First-principles data

Crystal  Space group  System  Theory  Calculated Eg [eV]
FeNi5Ga2  I4/mmm  (100)-oriented surface, 9.2 Å slab  HSE06  0.00
Hf3Zr2S6Se4  Cm  -  HSE06+D3(BJ)  1.37
BeTlSbCl6  P3  sheet, layer count 2  HSE12s  3.63
BaSr2Ca4  P3m1  (11-20)-oriented surface, 6.0 Å slab  PBEsol  0.00